Calculated properties

| Crystal | Space group | Case | Theory | Remark | Result |
|---|---|---|---|---|---|
| Zr8Fe3Ni | P422, No. 89 | - | WC | doubtful: it includes the strain energy of another functional's geometry | mixing energy relative to Zr2Ni and Zr2Fe in the I4/mcm structure 6.736 meV/atom |
| TaMnCoAl | F-43m | - | WC | - | average volume per atom 13 Å³/atom |
| LiTaIrIn | F-43m, No. 216 | - | r2SCAN | - | orientationally averaged effective hole mass (harmonic average) 0.339 m₀ |
| Tl3VO4 | Imm2, No. 44 | ε = +1.5% along [100], all other strain components zero | r2SCAN+SOC | - | calculated E_g^dir 2.785 eV |
| CaAg3Ga2 | P6/mmm | - | PBEsol | - | average volume per atom 19 Å³/atom |
| MgZnGeSiP4 | I-4, No. 82 | - | HSE06 | - | calculated band gap 2.1 eV |
| ordered Pd4Sn0.5Ge0.5 | C2/m, No. 12 | - | LDA (VWN) | - | density of states within about 0.4 eV of the Fermi energy 0.517 states/eV per atom |
| ordered W0.5Mo0.5Ge2 | Cmmm, No. 65 | - | r2SCAN | - | electron-phonon mass enhancement parameter λ 0.110; mean free path l_e of conduction electrons at 300 K 21.80 nm |
| Sc3Pb | P63/mmc | - | PET-OMat-S (machine-learned potential) | without LO-TO splitting | top zone-centre optical mode 222 cm-1 |
| MgAg6Al | P-6m2, No. 187 | - | r2SCAN+D3(BJ) | doubtful: it includes the strain energy of another functional's geometry | formation energy from the elements -0.1 eV/atom |
| NbV2C | Cmcm, No. 63 | - | LAK | - | density of states within about 0.2 eV of the Fermi energy 0.423 states/eV per atom |
| alpha-Zn2V2O7 | - | +2.25% shear, axes [010] and [100] | HISS | - | calculated band gap 4.7 eV |